First-principles data

a-SiO2 with an OH site density of 4.1 sites/nm², reaction O-H* + Ru(tmm)(CO)3 → O-Ru(CO)3(tmm·H)* (Ru(tmm)(CO)3 = tricarbonyl(trimethylenemethane)ruthenium) at a full inhibitor layer of 1,2,4-triazole (bound by triazole + OH* → C2H2N3* + H2O; 3.4 per nm²), less one molecule per cell,, 1.45 nm² cell
functional: optB88-vdW//r2SCAN+rVV10
remark: not checked against measurements; one patch of a glass that a learned potential made; the slab has a lower form
energy of the transition state with respect to the separated reactants: 0.58 eV
activation barrier relative to the adsorbed state: 1.43 eV
ΔETS, inhibited minus uninhibited surface, each at its best site: 0.68 eV
final-state energy with products adsorbed, relative to reactants at infinite separation: -0.68 eV

clean ruthenium (0001) surface, reaction Hf(NMe2)4 → C8H23HfN4* + H* (by C-H scission; Hf(NMe2)4 = tetrakis(dimethylamido)hafnium) at a full inhibitor layer of ethanol (bound by EtOH → C2H5O* + ½ H2; 5.7 per nm²), less one molecule per cell,, 1.57 nm² cell
functional: optB88-vdW//r2SCAN+rVV10
remark: not checked against measurements; an unconfirmed saddle; the inhibitors move aside, over an unknown barrier
energy of the transition state with respect to the separated reactants: 0.04 eV
activation barrier relative to the adsorbed state: 0.70 eV
ΔETS, inhibited minus uninhibited surface, each at its best site: 2.77 eV

non-crystalline TiO2, reaction Ti-O + NH3 → Ti-NH2 + H-O of one molecule with one Ti-O bond, mean over 3 typical bonds
functional: rev-vdW-DF2 on r2SCAN+rVV10 geometries
remark: barely checked against measurements; a learned potential made the glass; probably about 0.2 eV too low, to judge by coupled cluster on molecules; the search is unsure in glasses with a metal; at some sites the attacked bond doesn't fully break
transition state energy ETS (referenced to the free gas and pristine glass): 2.32 eV

clean copper (111) surface, reaction [C6H6N]* + SiH2I2 → I* + [C6H6N]SiH2I at a full inhibitor layer of aniline (bound by aniline → C6H6N* + ½ H2; 5.4 per nm²), 1.48 nm² cell
functional: r2SCAN+rVV10
remark: not checked against measurements; a lower path may exist; from a constrained structure, not a true saddle
energy of the transition state with respect to the separated reactants: 4.58 eV
activation barrier relative to the adsorbed state: 4.87 eV

a-Si3N4 with 4.3 NH2/nm² and 4.3 NH/nm², reaction [C5H7O2]* + MoCp2H2 → H* + [C5H7O2]MoH(C5H5)2 (MoCp2H2 = bis(cyclopentadienyl)dihydridomolybdenum) at a full inhibitor layer of acetylacetone (enol) (bound by Hacac + NH2* → C5H7O2* + NH3; 3.4 per nm²), less one molecule per cell,, 1.16 nm² cell
functional: r2SCAN+rVV10
remark: not checked against measurements; a higher saddle may lie on the way; a spectator ligand has slipped on or left its metal; an unconfirmed saddle; its edge-sharing tetrahedra may be unusually reactive; one patch of a glass that a learned potential made; the slab has a lower form
energy of the transition state with respect to the separated reactants: 3.94 eV
activation barrier relative to the adsorbed state: 4.68 eV

non-crystalline Si4O5N2, reaction Si-O + HF → Si-F + H-O of one molecule with one Si-O bond, at one 1.64 Å bond picked for a low transition state, with the attacked Si bonded to 3 O and 1 N, and the leaving O to 2 Si at an angle of 125° to the bond
functional: rev-vdW-DF2 on r2SCAN+rVV10 geometries
remark: barely checked against measurements; a learned potential made the glass; probably about 0.2 eV too low, to judge by coupled cluster on molecules; the attacked bond doesn't fully break
transition state energy ETS (referenced to the free gas and pristine glass): 0.28 eV
activation barrier ΔE‡ referenced to the molecule's most stable precursor state at the bond: 0.50 eV

clean molybdenum (110) surface, reaction ZnEt2 → C4H9Zn* + H* (by C-H scission; ZnEt2 = diethylzinc) at a full inhibitor layer of (dimethylamino)trimethylsilane (bound by SiMe3(NMe2) → SiC5H14N* + ½ H2; 2.0 per nm²), 1.54 nm² cell
functional: optB88-vdW//r2SCAN+rVV10
remark: not checked against measurements; an unconfirmed saddle; the inhibitors move aside, over an unknown barrier
energy of the transition state with respect to the separated reactants: -0.36 eV
activation barrier relative to the adsorbed state: 0.64 eV
ΔETS, inhibited minus uninhibited surface, each at its best site: 1.03 eV

Cu2O(100) with bridging OH at an areal density of 5.6/nm², standing in for copper's native oxide, reaction O-H* + Ru(tmm)(CO)3 → O-Ru(CO)3(tmm·H)* (Ru(tmm)(CO)3 = tricarbonyl(trimethylenemethane)ruthenium) at a full inhibitor layer of ethanol (bound by EtOH + OH* → C2H5O* + H2O; 5.6 per nm²), less one molecule per cell,, 1.43 nm² cell
functional: rev-vdW-DF2//r2SCAN+rVV10
remark: not checked against measurements
energy of the transition state with respect to the separated reactants: 1.63 eV
activation barrier relative to the adsorbed state: 2.18 eV
ΔETS, inhibited minus uninhibited surface, each at its best site: 1.24 eV
final-state energy with products adsorbed, relative to reactants at infinite separation: 1.11 eV

a-HfO2 with an OH site density of 6.7 sites/nm², reaction [C4H9O3P]H* + HfCl4 → [C4H9O3P]HfCl3* + HCl at a full inhibitor layer of butylphosphonic acid (bound by BuPO3H2 + OH* → PC4H10O3* + H2O; 3.3 per nm²), less one molecule per cell,, 1.19 nm² cell
functional: optB88-vdW//r2SCAN+rVV10
remark: not checked against measurements; one patch of a glass that a learned potential made; the reference layer relaxed to a lower form
energy of the transition state with respect to the separated reactants: -0.89 eV
activation barrier relative to the adsorbed state: 0.93 eV
final-state energy with products adsorbed, relative to reactants at infinite separation: -1.17 eV
reaction energy to the fully separated products, referenced to the separated reactants: -0.99 eV

wurtzite CoO(0001) with 5.7 bridging OH per nm² (a model of cobalt's native oxide), reaction [C4H9S]* + HfCl4 → Cl* + [C4H9S]HfCl3 at a full inhibitor layer of butanethiol (bound by BuSH + OH* → C4H9S* + H2O; 5.7 per nm²), 1.40 nm² cell
functional: HSE06-D3(BJ)//r2SCAN+rVV10
remark: not checked against measurements; from a constrained structure, not a true saddle
energy of the transition state with respect to the separated reactants: 2.37 eV
activation barrier relative to the adsorbed state: 2.73 eV

bare W(110), reaction Ru(EtCp)2 → Ru(EtCp)* + EtCp* (Ru(EtCp)2 = bis(ethylcyclopentadienyl)ruthenium) at a full inhibitor layer of acetic acid (bound by AcOH → C2H3O2* + ½ H2; 7.4 per nm²), less one molecule per cell,, 1.48 nm² cell
functional: r2SCAN+rVV10
remark: not checked against measurements; from a constrained structure, not a true saddle; the inhibitors move aside, over an unknown barrier
energy of the transition state with respect to the separated reactants: 9.19 eV
activation barrier relative to the adsorbed state: 9.64 eV
ΔETS, inhibited minus uninhibited surface, each at its best site: 12.60 eV

bare Co(0001), reaction MoO2Cl2 → MoOCl2* + O* at a full inhibitor layer of acetylacetone (enol) (bound by Hacac → C5H7O2* + ½ H2; 2.7 per nm²), 1.47 nm² cell
functional: r2SCAN+rVV10
remark: not checked against measurements; the inhibitors move aside, over an unknown barrier; the top may be a constrained point on the way into the layer
energy of the transition state with respect to the separated reactants: -0.12 eV
ΔETS, inhibited minus uninhibited surface, each at its best site: 1.88 eV

clean TiN(100) surface, reaction MoO2Cl2 → MoO2Cl* + Cl* at a full inhibitor layer of trimethoxy(phenyl)silane (bound by SiPh(OMe)3 → SiC8H11O2* + CH3O*; 1.1 per nm²), less one molecule per cell,, 1.78 nm² cell
functional: optB88-vdW//r2SCAN+rVV10
remark: not checked against measurements
energy of the transition state with respect to the separated reactants: -4.02 eV
activation barrier relative to the adsorbed state: 0.62 eV
ΔETS, inhibited minus uninhibited surface, each at its best site: -0.53 eV
final-state energy with products adsorbed, relative to reactants at infinite separation: -4.36 eV

non-crystalline Y2Si2O7, reaction Y-O + H2O → Y-OH + H-O of one molecule with one Y-O bond, at one 2.19 Å bond picked as typical, with the attacked Y bonded to 7 O, and the leaving O to 1 Si and 2 Y at angles of 108° and 141° to the bond
functional: PBE0-D3(BJ) on r2SCAN+rVV10 geometries
remark: barely checked against measurements; a learned potential made the glass; other bonds change too; probably about 0.2 eV too low, to judge by coupled cluster on molecules; the search is unsure in glasses with a metal; the attacked bond doesn't fully break
transition state energy ETS (referenced to the free gas and pristine glass): 0.67 eV
activation barrier ΔE‡ referenced to the molecule's most stable precursor state at the bond: 0.35 eV

organosilicate glass (SiCOH) with CH2 as a quarter of its bridges (modelled as Si32C16O48H32), reaction Si-O + H2 → Si-H + H-O of one molecule with one Si-O bond, at one 1.63 Å bond picked as typical, with the attacked Si bonded to 4 O, and the leaving O to 2 Si at an angle of 128° to the bond
functional: rev-vdW-DF2 on r2SCAN+rVV10 geometries
remark: barely checked against measurements; the glass is a bond-switching model; probably about 0.2 eV too low, to judge by coupled cluster on molecules
transition state energy ETS (referenced to the free gas and pristine glass): 2.56 eV
activation barrier ΔE‡ referenced to the molecule's most stable precursor state at the bond: 2.68 eV

non-crystalline Al2SiO5, reaction Si-O + HF → Si-F + H-O of one molecule with one Si-O bond, at one 1.63 Å bond picked as typical, with the attacked Si bonded to 4 O, and the leaving O to 2 Si at an angle of 170° to the bond
functional: PBE0-D3(BJ) on r2SCAN+rVV10 geometries
remark: barely checked against measurements; a learned potential made the glass; other bonds change too; probably about 0.2 eV too low, to judge by coupled cluster on molecules; the search is unsure in glasses with a metal; the highest of 2 saddles
transition state energy ETS (referenced to the free gas and pristine glass): 1.03 eV

a-Al2O3 with an OH site density of 7.2 sites/nm², reaction Mo(CO)6 → Mo(CO)5* + CO at a full inhibitor layer of ethanethiol (bound by EtSH + OH* → C2H5S* + H2O; 4.5 per nm²), less one molecule per cell,, 1.11 nm² cell
functional: optB88-vdW//r2SCAN+rVV10
remark: not checked against measurements; one patch of a glass that a learned potential made; the slab has a lower form
energy of the transition state with respect to the separated reactants: 0.36 eV
activation barrier relative to the adsorbed state: 1.18 eV
final-state energy with products adsorbed, relative to reactants at infinite separation: 0.13 eV
reaction energy to the fully separated products, referenced to the separated reactants: 0.14 eV

organosilica glass (SiCOH) with Si:CH3 = 3:2 (model composition Si27C18O45H54), reaction Si-O + HBr → Si-Br + H-O of one molecule with one Si-O bond, at one 1.63 Å bond picked for a low transition state, with the attacked Si bonded to 3 O and 1 C, and the leaving O to 2 Si at an angle of 140° to the bond
functional: rev-vdW-DF2 on r2SCAN+rVV10 geometries
remark: barely checked against measurements; the glass is a bond-switching model; probably about 0.2 eV too low, to judge by coupled cluster on molecules
transition state energy ETS (referenced to the free gas and pristine glass): 0.76 eV
activation barrier ΔE‡ referenced to the molecule's most stable precursor state at the bond: 1.09 eV

a-Ta2O5 with an OH site density of 4.7 sites/nm², reaction O-H* + Ru(EtCp)2 → O-Ru(EtCp)* + EtCpH (Ru(EtCp)2 = bis(ethylcyclopentadienyl)ruthenium) at a full inhibitor layer of aniline (bound by aniline + OH* → C6H6N* + H2O; 3.9 per nm²), less one molecule per cell,, 1.27 nm² cell
functional: ωB97M-V//r2SCAN+rVV10
remark: not checked against measurements; from a constrained structure, not a true saddle; one patch of a glass that a learned potential made; the slab has a lower form
energy of the transition state with respect to the separated reactants: 0.42 eV
ΔETS, inhibited minus uninhibited surface, each at its best site: 0.17 eV

non-crystalline HfSiO4, reaction Hf-O + H2 → Hf-H + H-O of one molecule with one Hf-O bond, at one 2.06 Å bond picked as typical, with the attacked Hf bonded to 6 O, and the leaving O to 3 Hf at angles of 111° and 115° to the bond
functional: r2SCAN+rVV10
remark: barely checked against measurements; a learned potential made the glass; other bonds change too; probably about 0.2 eV too low, to judge by coupled cluster on molecules; the search is unsure in glasses with a metal; the attacked bond doesn't fully break
transition state energy ETS (referenced to the free gas and pristine glass): 1.62 eV
activation barrier ΔE‡ referenced to the molecule's most stable precursor state at the bond: 1.65 eV

amorphous hydrogenated silicon with 10 at.% hydrogen content (simulated as H12Si108), reaction Si-H + HF → Si-F + H2 of one molecule with one Si-H bond, lowest found in a search over such bonds
functional: r2SCAN on r2SCAN+rVV10 geometries
remark: barely checked against measurements; a learned potential made the glass; some cells of the glass have a lower form; probably about 0.2 eV too low, to judge by coupled cluster on molecules
transition state energy ETS (referenced to the free gas and pristine glass): 1.05 eV

amorphous SiO_x (x = 1.75) in a supercell of composition Si40O70, reaction Si-O + NH3 → Si-NH2 + H-O of one molecule with one Si-O bond, at one 1.63 Å bond picked as typical, with the attacked Si bonded to 3 O and 1 Si, and the leaving O to 2 Si at an angle of 144° to the bond
functional: r2SCAN on r2SCAN+rVV10 geometries
remark: barely checked against measurements; the glass is a bond-switching model; probably about 0.2 eV too low, to judge by coupled cluster on molecules
transition state energy ETS (referenced to the free gas and pristine glass): 2.31 eV
activation barrier ΔE‡ referenced to the molecule's most stable precursor state at the bond: 2.64 eV

non-crystalline MgAl2O4, reaction Mg-O + H2O → Mg-OH + H-O of one molecule with one Mg-O bond, at one 2.05 Å bond picked as typical, with the attacked Mg bonded to 5 O, and the leaving O to 3 Al and 1 Mg at angles of 96°, 111° and 114° to the bond
functional: rev-vdW-DF2 on r2SCAN+rVV10 geometries
remark: barely checked against measurements; a learned potential made the glass; other bonds change too; probably about 0.2 eV too low, to judge by coupled cluster on molecules; the search is unsure in glasses with a metal; the attacked bond doesn't fully break
transition state energy ETS (referenced to the free gas and pristine glass): 1.24 eV

amorphous SiBCN with 8% H (modelled as Si28B24N54C8H10), reaction B-N + NH3 → B-NH2 + H-N of one molecule with one B-N bond, at one 1.45 Å bond picked as typical, with the attacked B bonded to 2 N and 1 C, and the leaving N to 1 B and 2 Si at angles of 104° and 116° to the bond
functional: PBE0-D3(BJ) on r2SCAN+rVV10 geometries
remark: barely checked against measurements; the glass is a bond-switching model; this glass's gap and easiest reactions may be those of defects; probably about 0.2 eV too low, to judge by coupled cluster on molecules; the attacked bond doesn't fully break
transition state energy ETS (referenced to the free gas and pristine glass): 2.17 eV

OSG (SiCOH) with one methyl group per Si atom (modeled as Si22C22O33H66), reaction Si-O + H2O → Si-OH + H-O of one molecule with one Si-O bond, mean over 3 typical bonds
functional: r2SCAN on r2SCAN+rVV10 geometries
remark: barely checked against measurements; the glass is a bond-switching model; probably about 0.2 eV too low, to judge by coupled cluster on molecules
transition state energy ETS (referenced to the free gas and pristine glass): 1.44 eV
activation barrier ΔE‡ referenced to the molecule's most stable precursor state at the bond: 1.62 eV